Computed values

CuPt6Fe in P4/mmm, tetragonal
functional: r2SCAN meta-GGA
volume: 14.5 Å³/atom